[r²SCAN + T-matrix and Boltzmann transport] rutile SnO2 in P42/mnm, As on O's site, charge +3, As relaxed off the site, like an interstitial beside a vacancy, no free-carrier scattering, 1e20 defects/cm³, averaged over directions (remark: this method missed its lab check on dopants that give free carriers; the defect's scattering is probably a little low): κ_L (300 K, defect IFC perturbation only) = 22.2 W m⁻¹ K⁻¹
[PBEsol (partly with r²SCAN force constants) + T-matrix and Boltzmann transport] α-GaN, Fe interstitial defect (Feᵢ), charge +3, 5 unpaired electrons, no free-carrier scattering, averaged over directions (remark: the same calculation in r2SCAN missed its lab check on dopants that give free carriers; the defect's scattering is probably a little low; leaves out scattering by the defect's spin or reorientation): lattice contribution to the thermal conductivity at room temperature with 1 × 10¹⁷ defects per cm³ = 224 W m⁻¹ K⁻¹, κ_lat(300 K) at a defect concentration of 1×10¹⁸ cm⁻³ = 218 W m⁻¹ K⁻¹, phononic thermal conductivity at room temperature with 1 × 10¹⁹ defects per cubic centimetre = 179 W m⁻¹ K⁻¹, lattice contribution to the thermal conductivity at room temperature with 1 × 10²⁰ defects per cm³ = 95.1 W m⁻¹ K⁻¹, lattice thermal conductivity at room temperature for a defect concentration of 1 × 10²¹ cm⁻³ = 38.7 W m⁻¹ K⁻¹
[r²SCAN + T-matrix and Boltzmann transport] beta-Si3N4 in P63/m, interstitial P, charge +2, 1 unpaired electron, no free-carrier scattering, averaged over directions (remark: this method missed its lab check on dopants that give free carriers; the defect's scattering is probably a little low; leaves out scattering by the defect's spin or reorientation; this method makes the pure crystal's conductivity far too high): lattice contribution to the thermal conductivity at room temperature with 1 × 10¹⁷ defects per cm³ = 205 W m⁻¹ K⁻¹, κ_lat(300 K) at a defect concentration of 1×10¹⁸ cm⁻³ = 201 W m⁻¹ K⁻¹, phononic thermal conductivity at room temperature with 1 × 10¹⁹ defects per cubic centimetre = 178 W m⁻¹ K⁻¹, lattice contribution to the thermal conductivity at room temperature with 1 × 10²⁰ defects per cm³ = 103 W m⁻¹ K⁻¹, lattice thermal conductivity at room temperature for a defect concentration of 1 × 10²¹ cm⁻³ = 38.1 W m⁻¹ K⁻¹
[r²SCAN + T-matrix and Boltzmann transport] wurtzite ZnO in P63mc, Mo on Zn's site, charge +3, 1 unpaired electron, no free-carrier scattering, 1e20 defects/cm³ (remark: this method missed its lab check on dopants that give free carriers; the defect's scattering is probably a little low; leaves out scattering by the defect's spin or reorientation): in-plane (⊥ c) lattice thermal conductivity at room temperature = 22.6 W m⁻¹ K⁻¹, lattice contribution to the thermal conductivity in the c direction at room temperature = 21.4 W m⁻¹ K⁻¹
[r²SCAN + T-matrix and Boltzmann transport] baddeleyite (ZrO₂), O vacancy, threefold O site, neutral, 1e20 defects/cm³, averaged over directions (remark: this method missed its lab check; the change in the bonds probably reaches beyond the atoms calculated; the host's anharmonic force constants fit less well than usual; a lower structure may have been missed; this charge state may not be the stable one): κ_ph at room temperature for a 20 nm phonon-boundary scattering length = 4.82 W m⁻¹ K⁻¹, κ_ph at room temperature for a 100 nm phonon-boundary scattering length = 6.89 W m⁻¹ K⁻¹, κ_ph at room temperature for a 1000 nm phonon-boundary scattering length = 8.91 W m⁻¹ K⁻¹
[PBEsol (partly with r²SCAN force constants) + T-matrix and Boltzmann transport] zinc-blende AlAs, Cr dopant on an Al site (CrAl), charge -1, 4 unpaired electrons, no free-carrier scattering (remark: the same calculation in r2SCAN missed its lab check on dopants that give free carriers; the defect's scattering is probably a little low; leaves out scattering by the defect's spin or reorientation; from a small supercell, whose images affect the defect strongly; sensitive to a small gap between the defect's levels): lattice contribution to the thermal conductivity at room temperature with 1 × 10¹⁷ defects per cm³ = 69.7 W m⁻¹ K⁻¹, κ_lat(300 K) at a defect concentration of 1×10¹⁸ cm⁻³ = 64.2 W m⁻¹ K⁻¹, phononic thermal conductivity at room temperature with 1 × 10¹⁹ defects per cubic centimetre = 45.4 W m⁻¹ K⁻¹, lattice contribution to the thermal conductivity at room temperature with 1 × 10²⁰ defects per cm³ = 20.0 W m⁻¹ K⁻¹, lattice thermal conductivity at room temperature for a defect concentration of 1 × 10²¹ cm⁻³ = 5.94 W m⁻¹ K⁻¹
[PBEsol (partly with r²SCAN force constants) + T-matrix and Boltzmann transport] zinc-blende ZnSe, Fe interstitial defect (Feᵢ), charge +1, 3 unpaired electrons, no free-carrier scattering, 1e20 defects/cm³ (remark: the same calculation in r2SCAN missed its lab check on dopants that give free carriers; the defect's scattering is probably a little low; leaves out scattering by the defect's spin or reorientation): κ_ph at room temperature for a 20 nm phonon-boundary scattering length = 3.16 W m⁻¹ K⁻¹, κ_ph at room temperature for a 100 nm phonon-boundary scattering length = 5.67 W m⁻¹ K⁻¹, κ_ph at room temperature for a 1000 nm phonon-boundary scattering length = 9.10 W m⁻¹ K⁻¹
[r²SCAN + T-matrix and Boltzmann transport] zinc-blende ZnTe, C dopant on a Zn site (CZn), neutral, 1e20 defects/cm³ (remark: this method missed its lab check): κ_lat at room temperature with the defects modeled as pure mass disorder = 16.6 W m⁻¹ K⁻¹, κ_L (300 K, defect IFC perturbation only) = 10.7 W m⁻¹ K⁻¹
[r²SCAN + T-matrix and Boltzmann transport] zinc-blende GaSb in F-43m, vacancy on Ga's site, charge -3, no free-carrier scattering (remark: this method missed its lab check on dopants that give free carriers; the defect's scattering is probably a little low; a lower structure may have been missed; this charge state may not be the stable one): lattice contribution to the thermal conductivity at room temperature with 1 × 10¹⁷ defects per cm³ = 36.1 W m⁻¹ K⁻¹, κ_lat(300 K) at a defect concentration of 1×10¹⁸ cm⁻³ = 35.0 W m⁻¹ K⁻¹, phononic thermal conductivity at room temperature with 1 × 10¹⁹ defects per cubic centimetre = 27.4 W m⁻¹ K⁻¹, lattice contribution to the thermal conductivity at room temperature with 1 × 10²⁰ defects per cm³ = 12.5 W m⁻¹ K⁻¹, lattice thermal conductivity at room temperature for a defect concentration of 1 × 10²¹ cm⁻³ = 4.05 W m⁻¹ K⁻¹
[HSE06 (partly with r²SCAN force constants) + T-matrix and Boltzmann transport] beta-SiC, Sn dopant on a C site (SnC), charge +2, 2 unpaired electrons, no free-carrier scattering, 1e20 defects/cm³ (remark: the same calculation in r2SCAN missed its lab check on dopants that give free carriers; leaves out scattering by the defect's spin or reorientation; may not be converged in the phonon mesh; rough, as its electronic state depends on the k-points): κ_lat at room temperature with the defects modeled as pure mass disorder = 198 W m⁻¹ K⁻¹
[HSE06 (partly with r²SCAN force constants) + T-matrix and Boltzmann transport] zinc-blende Ge₀.₅Si₀.₅ in No. 216, W dopant on a Ge site (WGe), ordered model, charge -2, no free-carrier scattering, 1e20 defects/cm³ (remark: the same calculation in r2SCAN missed its lab check on dopants that give free carriers; from a small supercell, whose images affect the defect strongly; the real, disordered material conducts heat much less well): κ_lat at room temperature with the defects modeled as pure mass disorder = 51.8 W m⁻¹ K⁻¹, κ_L (300 K, defect IFC perturbation only) = 69.1 W m⁻¹ K⁻¹
[PBEsol (partly with r²SCAN force constants) + T-matrix and Boltzmann transport] cubic BAs in No. 216, Mo interstitial defect (Moᵢ), neutral, 1e20 defects/cm³ (remark: the same calculation in r2SCAN missed its lab check; from a small supercell, whose images affect the defect strongly; the force constants are rough): κ_lat at room temperature with defect-induced IFC changes alone (defect mass set to zero) = 95.2 W m⁻¹ K⁻¹